Simulation summary

We ran G0W0@ωB97X-D3(BJ)//ωB97X-D3(BJ) on gaseous MoO2H2 (name: dihydridodioxomolybdenum) (remark: not checked against measurements) and found that its ionization energy of occupied level 1, counted from the highest, degenerate levels grouped is 12.0 eV, its ionization energy of occupied level 2, counted from the highest, degenerate levels grouped is 12.1 eV, its ionization energy of occupied level 3, counted from the highest, degenerate levels grouped is 12.8 eV, its ionization energy of occupied level 4, counted from the highest, degenerate levels grouped is 13.7 eV, its ionization energy of occupied level 5, counted from the highest, degenerate levels grouped is 14.2 eV and its ionization energy of occupied level 6, counted from the highest, degenerate levels grouped is 14.3 eV.
When a surface Hf atom (bonded to 6 O; 0.8 Å below the adsorbate-free surface's top heavy atom) beside intact adsorbed H2O2 on bare m-HfO2(001) surface (areal coverage of 0.95 per square nanometer) is calculated with r2SCAN on r2SCAN+rVV10 geometries (remark: the surface is metastable, as it has a lower form; at best metastable, as a reacted form is lower; a bond of the surface opens), the Q_Bader of Hf (ground state) is 2.65 e and the final-state partial charge on Hf from Bader analysis, including the charge of the core hole is 2.79 e.
When structurally amorphous W45Si30C25 (quenched from the melt) is calculated with r2SCAN on PBEsol geometries (remark: some light atoms bonded to each other; not fully relaxed; a learned potential made the glass), the W share of the Fermi-level PDOS (approx.) is 87 %, the Si share of the Fermi-level PDOS (approx.) is 7 % and the C share of the Fermi-level PDOS (approx.) is 6 %.
We ran rev-vdW-DF2 on an adlayer of NO on Al-terminated D023-ZrAl3(110) (1.47 nm² cell) (remark: not checked against measurements; the surface itself rearranges) and found that its average adsorption energy per adsorbate at a coverage of 8.2 nm⁻² (negative if bound) is -2.59 eV.
When the reaction PH* → P* + H* (decomposition of an adsorbed fragment; the group's H moves to a surface Ge atom that is two bonds from its site) bridging the two atoms of one dimer (Ge and Ge) on otherwise clean Ge(001)-(2×1) surface (surface supercell of 2.56 nm²) is calculated with r2SCAN+rVV10 (remark: this method missed its lab check on barriers; other bonds change too; the surface rearranged as it relaxed), the forward reaction barrier, Ea,fwd is 1.24 eV and the activation energy of the reverse reaction is 0.61 eV.
We ran HSE06 on the W_{Hf}-La_{Zr} complex in ordered Hf0.5Zr0.5O2 [Pc] (polar orthorhombic phase, Hf and Zr in alternate (001) planes, charge -2, spin 3/2, about C1 symmetry, nucleus: Zr with 7 O at 2.05 to 2.25 Å, 3.38 Å from the atom with the most spin) (remark: hardly checked against measurements for such a metal; the isotropic part lacks core polarization) and found that its ⁹¹Zr anisotropic hyperfine coupling constant b (A∥ = a + 2b) is 0.27 MHz.
We ran ωB97M-V/C-PCM//B3LYP-D4 on the ring opening of Si(OH)2O(SiH2O), a cluster model of strained SiO2, by H2F3⁻ in aqueous solution at the Si–O bond of Si(OH)2-O (1 M etchant, 3 more waters treated explicitly, associative channel) (remark: this method missed its lab check; the change with temperature is unreliable) and found that its log10 of the pseudo-first-order Eyring rate constant per bond in s⁻¹ at 80 °C and 1 mol/L etchant is 6.8.
When a Ga atom (bonded to 5 O; to 4 O without the defect; 3.73 Å from the defect) at an O vacancy with one H 2.9 Å away (charge -1; as H on metal; the missing O was bonded to 2 In and 2 Ga; the metals nearest to the vacant site are Zn at 0.9 Å, In at 2.2 Å, In at 2.4 Å, Ga at 2.6 Å and Zn at 3.4 Å) in amorphous 2:3:1 indium-gallium-zinc oxide is calculated with r2SCAN (remark: such values missed their lab check; a learned potential made the glass; metals trap two of the electrons, and in HSE06 such forms are almost never as stable as charge +1), the C_Q(⁷¹Ga) is 17.1 MHz and the EFG asymmetry parameter η is 0.51.
When the H_{i}-P_{C} complex in 4H-silicon carbide [P63mc] (at the k site of the C sublattice, magnetization 0 μB (charge state +2) and 1 μB (charge state +1), metastable geometry in charge state +1) is calculated with DD-r2SCAN (remark: one charge is never the lowest (negative U); it has rearranged away from the named sites; the pair isn't bound at some charges; from an extrapolated curve; such values missed their lab check), the E_rel (q = +1, from the q = +2 geometry) is 0.46 eV and the mean number of phonons emitted (Huang–Rhys factor) on relaxing in charge state +1 from the charge +2 geometry is 7.6.
We ran RPBE//r2SCAN+rVV10 on the reaction N-H* + AlH3(NMe3) → N-AlH2(NMe3)* + H2 (first ligand exchange) on β-Si3N4(0001) with 6.0 NH2 and 6.0 NH per nm² (1.50 nm² cell) (remark: r2SCAN+rVV10 missed its lab check on barriers) and found that its barrier height ΔE‡ referenced to the adsorbed reactant state is 1.43 eV, its relative energy of the TS (separated reactants = 0) is 1.31 eV and its reverse barrier from the adsorbed products is 1.55 eV.
When a Hf atom (in C9H24HfN3; bonded to 3 N, and to O of the surface) of the adsorbed product of the step O-H* + Hf(NEtMe)4 → O-Hf(NEtMe)3* + HNEtMe on hydroxylated α-Al2O3(0001), with 5.1 terminal OH and 5.1 bridging OH per nm² (coverage 0.73 per nm²) is calculated with HSE06 ΔSCF on r2SCAN+rVV10 geometries (remark: not checked against measurements; the product may have lower forms; less sure for a transition metal in a compound), the shift in Hf 4f7/2 binding energy from that of Hf with 4 N nearest neighbours in Hf(NEtMe)4 vapour is -0.20 eV.
We ran r2SCAN with half a core hole on an O atom (neighbours Zn at 2.06 Å (which has 5 O), In at 2.10 Å (6 O), Zn at 2.12 Å (5 O), In at 2.21 Å (6 O)) in amorphous InGaZnO4 (cooled at 270 K/ps) (defect-free, quenched sample 6, 1 eV broadening, energy scale calibrated to ZnO's measured peak) (remark: not checked against measurements; a learned potential made the glass) and found that its peak absorption cross section at the oxygen K edge (1st peak out of 3) is 0.92 Mb, its O K-edge XAS intensity at the top of peak 2 of 3 (as a cross section) is 1.05 Mb and its absolute height of the 3rd of 3 oxygen K-edge absorption peaks is 0.50 Mb.